According to LAK on r2SCAN geometries, an O atom (bonded to 1 In, 1 Ga and 1 Zn; 3.75 Å from the defect) at an O vacancy holding one H (charge +1; as H on metal; the missing O was bonded to 1 In and 3 Zn; nearest metals Zn at 1.9 Å, In at 1.9 Å, Zn at 2.0 Å, Zn at 3.1 Å and Zn at 3.2 Å) in amorphous InGaZnO4 of low density (4.75 g/cm³) (remark: such values missed their lab check; a learned potential made the glass) has a ¹⁷O QCC (C_Q) of 4.05 MHz.